First-principles data

crystal & symmetry & case & theory & volume in RPBE [Å³ per atom] & formation energy in RPBE [eV per atom] \\
\hline
CoGa2Y & Cmcm, No. 63 & compare: mixture & RPBE & 17.98 & -0.505 \\